Simulation summary

CuInO3 [R3m] by r2SCAN meta-GGA => resistivity × MFP, worst axis 37.2 ×10⁻¹⁶ Ω m²
Sr2Mn2OSe2F2 [I4/mmm] by r2SCAN meta-GGA => computed Eg 1.4 eV
F2O4V3 [P1] by HSE06 hybrid DFT => computed Eg 1.2 eV
BaSr2InO [P4/mmm] by r2SCAN+rVV10 => atomic volume 29 Å³/atom
HfPd2Zr [P4/mmm] by r2SCAN meta-GGA => Im ε_inter at ħω = 3 eV 3.7, Im ε_inter at ħω = 5 eV 12
CuTiVS4 [Pmma] by r2SCAN meta-GGA => electron occupation of the 3d subshell per copper atom 9.6, occupied Cu 3d band center relative to the Fermi level -2.48 eV, electron occupation of the 3d subshell per titanium atom 2.6, occupied Ti 3d band center relative to the Fermi level -3.46 eV, electron occupation of the 3d subshell per vanadium atom 3.7, occupied V 3d band center relative to the Fermi level -2.20 eV
perovskite-type BCeRh3 by r2SCAN meta-GGA => unscreened free-carrier plasma energy ħω_p 2.14 eV, lowest plasmon energy 7.70 eV, solar absorptance of an opaque sample 47 %, VLT (10 nm film) 16 %, average interband ε₂ between 800 and 2500 nm 22
Ni2FeS4 [Fd-3m] by r2SCAN meta-GGA => abs. cross section per particle volume (small sphere in water, 400–700 nm) 18 μm²/μm³, abs. cross section per particle volume (small sphere in water, 700–1350 nm) 4.3 μm²/μm³
B4Ca2Ir2Rh3 [Fmmm] by r2SCAN meta-GGA => E_f -0.7 eV per atom
Au2CaZn10 [Fmmm] by r2SCAN meta-GGA => electron occupation of the 5d subshell per gold atom 9.8, occupied Au 5d band center relative to the Fermi level -5.34 eV, electron occupation of the 3d subshell per zinc atom 10, occupied Zn 3d band center relative to the Fermi level -7.67 eV
Ta2W [Cmcm] by r2SCAN meta-GGA => Im ε_inter at ħω = 3 eV 17, Im ε_inter at ħω = 5 eV 17
CaNi10Sr [Pmmm] by r2SCAN meta-GGA => mean Bader basin volume V_Bader of Sr 16.0 Å³, mean Bader basin volume V_Bader of Ca 12.2 Å³, mean Bader basin volume V_Bader of Ni 13.7 Å³
PtGeSeS2 [C2/m] by r2SCAN meta-GGA => non-SOC r2SCAN band gap 1.16 eV
Cs2F6Rb3 [C2/m] by r2SCAN meta-GGA => magnetization M 0.1 μ_B/atom
PdTi4S8 [C2/m] by r2SCAN meta-GGA => Im ε_inter at ħω = 0.5 eV 24, Im ε_inter at ħω = 0.75 eV 25, Im ε_inter at ħω = 1 eV 22, Im ε_inter at ħω = 1.25 eV 14, Im ε_inter at ħω = 1.5 eV 11, Im ε_inter at ħω = 2 eV 11
BaPdSc2Se4 [Cmcm] by r2SCAN meta-GGA => ΔE_hull 101 meV per atom, cohesive energy Ec 4.80 eV per atom, crystallographic density Dx 5.63 g/cm3
C18H26N4O10S2 [P-1] by HSE06 hybrid DFT => computed Eg 4.0 eV
LaPdSn2 [P2_1/m] by r2SCAN meta-GGA => computed Eg 0.0 eV
Ba3In2Sr2 [R-3m] by r2SCAN meta-GGA (remark: metallic, and in good metals electrons carry most of the heat) => Pugh's ratio B/G 1.93, longitudinal speed of sound 2.67 km/s, shear-wave speed cs 1.48 km/s, average sound speed v_avg 1.64 km/s, Debye characteristic temperature 140 K, minimum lattice thermal conductivity 0.25 W/m·K
NiAs-type chromium(II) selenide by r2SCAN meta-GGA => Im ε_inter at ħω = 0.5 eV 57, Im ε_inter at ħω = 0.75 eV 25, Im ε_inter at ħω = 1 eV 13, Im ε_inter at ħω = 1.25 eV 9.5, Im ε_inter at ħω = 1.5 eV 4.9, Im ε_inter at ħω = 2 eV 3.7
O3RaU [Imma] by r2SCAN+U => magnetization M 0.0 μ_B/atom
Cl4RbSc [Pbcn] by r2SCAN+rVV10 => average Rb Bader charge 0.89 e, average Sc Bader charge 2.02 e, average Cl Bader charge -0.73 e
cesium tetrabromomercurate(II) (Cs2HgBr4) [Pnma] by r2SCAN+rVV10 => ΔE_hull 5 meV per atom, cohesive energy Ec 2.61 eV per atom, crystallographic density Dx 4.76 g/cm3, formation energy per atom including spin-orbit coupling -1.434 eV per atom
As3GeRh4Sr2 [P-4m2] by r2SCAN meta-GGA => CIELAB lightness 76, a* (CIELAB colour) 0.00, CIE 1976 b* coordinate 8, C* value in CIELAB color space 8